DFT results

At the GGA-PBEsol level, the (010) Zr$_{2}$PtGe surface (No. 11) (3.9 Å thick film) shows a surface energy of 1.94 J/m². According to GGA-PBEsol, the (010) GaAl$_{4}$P$_{2}$Sb$_{3}$ surface (No. 8) (6.2 Å thick film) has a surface energy of 0.71 J/m². According to SevenNet-0 (machine-learned potential), the (11-20) CaYPd$_{4}$Al$_{2}$ surface (No. 187) (8.6 Å thick film) has a surface energy of 1.05 J/m². According to r²SCAN, the (001) surface of Y5AuTe4 (I4/m) (9.1 Å film) has a surface energy of 0.57 J/m². According to GGA-PBEsol, the (010) surface of AgCu5 (Cmmm) (16.4 Å film) has a surface energy of 1.93 J/m². At the HSE level, the (100) surface of Ni5Al3 (Pbam) (9.9 Å film) (remark: doubtful: it includes the strain energy of another functional's geometry) shows a surface energy of 2.27 J/m². According to HSE, the (010) surface of Sc6Au5Ag (Cmmm) (14.3 Å film) (remark: doubtful: it includes the strain energy of another functional's geometry) has a surface energy of 1.22 J/m². At the MACE-MPA-0 (machine-learned potential) level, the (110) surface of Mg3Gd (Fm-3m) (5.1 Å film) (remark: not the ground state) shows a surface energy of 0.72 J/m². According to r²SCAN, the (10-10) hexagonal Laves phase NbCr$_{2}$ surface (12.6 Å thick film) has a surface energy of 3.11 J/m². According to GGA-PBEsol, the (110) Nb$_{5}$C$_{2}$ surface (No. 15) (10.0 Å thick film) has a surface energy of 3.00 J/m². According to HSE12s, the (100) surface of LaRu2Ge2 (I4/mmm) (8.5 Å film) (remark: doubtful: it includes the strain energy of another functional's geometry) has a surface energy of 2.02 J/m². According to MACE-MPA-0 (machine-learned potential), the (100) surface of CaZrIr2Al (I-4m2) (8.4 Å film) has a surface energy of 1.23 J/m². At the optPBE-vdW level, the (001) IrPTe surface (No. 14) (6.0 Å thick film) shows a surface energy of 0.99 J/m². At the MEAM (force field) level, the (110) CrNi$_{5}$ surface (No. 123) (6.9 Å thick film) shows a surface energy of 1.93 J/m². According to GGA-PBEsol, the (10-10) BaPdO$_{3}$ surface (No. 186) (4.9 Å thick film) has a surface energy of 0.50 J/m². At the PET-MAD-S 1.6 (machine-learned potential) level, the (110) surface of KIn2ClBr2 (I4/mmm) (6.4 Å film) shows a surface energy of 0.05 J/m². At the r²SCAN level, the (100) surface of BaSrRu2O6 (I-42m) (5.6 Å film) shows a surface energy of 1.18 J/m². According to SevenNet-0 (machine-learned potential), the (110) CoFe surface (No. 221) (4.0 Å thick film) has a surface energy of 2.04 J/m². According to HSEsol, the (100) RhNi surface (No. 141) (9.0 Å thick film) (remark: doubtful: it includes the strain energy of another functional's geometry) has a surface energy of 2.83 J/m². According to r²SCAN, the (010) La$_{2}$CuSn$_{6}$ surface (No. 38) (4.5 Å thick film) has a surface energy of 0.76 J/m². According to r²SCAN, the (110) Zr$_{4}$NbPd$_{3}$ surface (No. 123) (12.0 Å thick film) has a surface energy of 1.66 J/m². According to PET-OMat-S (machine-learned potential), the (110) Sc$_{2}$Zr$_{3}$Ni$_{2}$ surface (No. 12) (9.3 Å thick film) has a surface energy of 1.52 J/m². At the r²SCAN level, the (001) TiNb$_{2}$ surface (No. 63) (9.5 Å thick film) shows a surface energy of 2.04 J/m². At the vdW-DF-C09 level, the (101) Sr$_{2}$PdIn$_{2}$Sn$_{4}$ surface (No. 139) (22.7 Å thick film) (remark: doubtful: it includes the strain energy of another functional's geometry) shows a surface energy of 0.74 J/m².